Simulation summary

antiparallel bilayer of InSe in AbbA BaaB stacking, atomic planes listed from the bottom, A/B/C for anions and a/b/c for cations by optB86b-vdW (remark: not checked against measurements) -> rigid-layer shear (C) mode frequency 11.8 cm⁻¹, layer-breathing mode (LBM) frequency for rigid layers 24.0 cm⁻¹
an antiparallel bilayer of WS2 in AbA CbC stacking, sites lettered from the bottom, anions in capitals by optB86b-vdW (remark: not checked against measurements) -> rigid-layer shear (C) mode frequency 12.7 cm⁻¹, layer-breathing mode (LBM) frequency for rigid layers 27.2 cm⁻¹
bilayer of α-In2Se3-type Ga2Se3 (fourfold side up) on α-In2Se3-type Ga2Se3 (fourfold side down) in AbBcA BcAaB stacking, atomic planes listed from the bottom, A/B/C for anions and a/b/c for cations by r2SCAN+rVV10 (remark: not checked against measurements; rough, as the fitted sliding curve is poor) -> rigid-layer shear (C) mode frequency 13.3 cm⁻¹
a parallel bilayer of SnSe2 in AbC BcA stacking, sites lettered from the bottom, anions in capitals by optB86b-vdW (remark: not checked against measurements) -> rigid-layer shear (C) mode frequency 12.0 cm⁻¹, layer-breathing mode (LBM) frequency for rigid layers 25.4 cm⁻¹
bilayer of WSSe (S-W-Se from the bottom) on WSSe (Se-W-S from the bottom) in AbA BaB stacking, atomic planes listed from the bottom, A/B/C for anions and a/b/c for cations by rev-vdW-DF2 (remark: not checked against measurements) -> rigid-layer shear (C) mode frequency 15.8 cm⁻¹, layer-breathing mode (LBM) frequency for rigid layers 29.2 cm⁻¹
bilayer of MoSSe (Se-Mo-S from the bottom) on MoSSe (S-Mo-Se from the bottom) in AbA CbC stacking, atomic planes listed from the bottom, A/B/C for anions and a/b/c for cations by rev-vdW-DF2 (remark: not checked against measurements) -> rigid-layer shear (C) mode frequency 11.6 cm⁻¹, layer-breathing mode (LBM) frequency for rigid layers 29.4 cm⁻¹
bilayer of α-In2Se3 (fourfold side up) on α-In2Se3 (fourfold side down) in AbBcA BcAaB stacking, atomic planes listed from the bottom, A/B/C for anions and a/b/c for cations by optB86b-vdW (remark: not checked against measurements) -> rigid-layer shear (C) mode frequency 14.8 cm⁻¹, layer-breathing mode (LBM) frequency for rigid layers 21.2 cm⁻¹
parallel-stacked bilayer HfS2 (AbC AbC), atomic planes listed from the bottom, A/B/C for anions and a/b/c for cations by rev-vdW-DF2 (remark: not checked against measurements) -> rigid-layer shear (C) mode frequency 17.0 cm⁻¹, layer-breathing mode (LBM) frequency for rigid layers 32.7 cm⁻¹
antiparallel bilayer of GaSe in AbbA BaaB stacking, atomic planes listed from the bottom, A/B/C for anions and a/b/c for cations by rev-vdW-DF2 (remark: not checked against measurements) -> rigid-layer shear (C) mode frequency 12.5 cm⁻¹, layer-breathing mode (LBM) frequency for rigid layers 25.5 cm⁻¹
antiparallel bilayer of WSi2N4 in AbBcBbA CbBaBbC stacking, atomic planes listed from the bottom, A/B/C for anions and a/b/c for cations by rev-vdW-DF2 (remark: not checked against measurements) -> rigid-layer shear (C) mode frequency 7.7 cm⁻¹, layer-breathing mode (LBM) frequency for rigid layers 25.4 cm⁻¹